Computed values

compound	symmetry	system	theory	remark	electronic density of states near the Fermi level (within about 0.2 eV) [states/eV per atom]
Sc4AsS3(100) surface	I4/mmm, No. 139	5.2 Å film	HSE06	doubtful	0.424